RPA+rSE@PBEsol//r2SCAN+rVV10 predicts that NH3 adsorbed on amorphous Al2O3 with 7.2 OH per nm² (coverage 0.90 per nm², intact) (remark: not checked against measurements; one small patch, and a learned potential made the glass; the surface is metastable, as it has a lower form) has an E_slab+ads − E_slab − E_ads,free of -1.21 eV.
LAK + Boltzmann transport with a constant mean free path gives gamma-MoC in #187 (r2SCAN structure) (remark: the same calculation in r2SCAN missed its lab check) an ordinary RH (B ∥ a, B → 0, 295 K) of 4.47 ×10⁻¹⁰ m³/C, an ordinary Hall resistivity per unit field ρH/B at 295 K for weak B along c (negative for electron-like conduction) of 6.03 ×10⁻¹⁰ m³/C and a directional mean of the ordinary Hall coefficient for ωcτ ≪ 1 at 295 K (RH < 0 for electrons) of 4.99 ×10⁻¹⁰ m³/C.
r2SCAN ΔSCF predicts that an O atom (neighbours Zn at 1.98 Å (which has 4 O), In at 2.06 Å (5 O), Zn at 2.07 Å (4 O), In at 2.17 Å (5 O); 3.47 Å from the defect) at an O vacancy (charge +2; the missing O was bonded to 1 In and 3 Zn; nearest metals Zn at 1.7 Å, In at 2.0 Å, Zn at 2.6 Å, Zn at 3.1 Å and Zn at 3.2 Å) in amorphous ternary oxide containing indium and zinc in a mole ratio of 1 to 3 (remark: not checked against measurements; a learned potential made the glass; without the cell's charged background, about 0.2 eV higher per unit of positive charge) has an O 1s core-level shift (CLS) from the mean O binding energy in the pristine film of -0.49 eV.
CCSD(T)//ωB97X-D3(BJ) predicts that the gas-phase dissociative electron attachment e⁻ + ZrCpF → ZrCp + F⁻ (remark: not checked against measurements; a ground state's spin is unsure) has a thermochemical onset at 0 K of 3.66 eV.
r2SCAN molecular dynamics gives one impact of a neutral 5 eV H atom on p(2×2) asymmetric-dimer model of clean Si(100) (incident along the normal, on a line that passes 1.79 Å from Si at the top and 0.84 Å from Si 1.4 Å below the top, slab at 0 K, depths below the host's highest atom, negative above it) (remark: the total energy wasn't well conserved; one trajectory, not a mean) a projectile kinetic energy Ek at time 0.3 fs of 5.13 eV, a projectile kinetic energy Ek at time 2.3 fs of 5.35 eV, a projectile kinetic energy Ek at time 4.2 fs of 5.78 eV, a projectile kinetic energy Ek at time 6.1 fs of 6.38 eV, a projectile kinetic energy Ek at time 7.9 fs of 6.29 eV and a projectile kinetic energy Ek at time 9.8 fs of 5.07 eV.
PBEsol on rescaled r2SCAN geometries gives a free-standing 0.83 nm diameter [100] nanowire of Rh in #225 (15 atoms per repeat) (remark: functionals differ widely on its moments) a density of states at the Fermi level of 2.50 states/(eV atom).
ωB97M-V//ωB97X-D3(BJ) gives the gas-phase dissociation allyl⁺ → C2H3⁺ + CH2 (parent molecule: allyl radical) (remark: not checked against measurements) a dissociation energy D_0 of 5.78 eV.
r2SCAN with HSE06 band edges gives interstitial Ta in CuAu-ordered GaAlAs2 in P-4m2 (an ordered alloy, in the growth that favours it most, with chemical potentials relative to the elements of -0.51 eV for Ta) (remark: a lower state may be missing; an unsure finite-size correction; not checked against measurements) a defect formation energy at the valence band maximum (q = +5) of 3.12 eV, a defect formation energy at the valence band maximum (q = +4) of 2.91 eV and a defect formation energy at the valence band maximum (q = +3) of 2.57 eV.